First-principles data

- 1L In2SeTe2 (α-In2Se3 prototype, bottom→top Te-In-Se-In-Te), single-domain polarization reversal in a frozen cell, starting from fourfold metal below, sixfold above, reaction coordinate s = path length in all-atom coordinates: r2SCAN+rVV10 (remark: not checked against measurements) electrostatic potential step at s = 2.03 Å (vacuum above minus below) -0.29 V, electrostatic potential step at s = 2.34 Å (vacuum above minus below) 0.00 V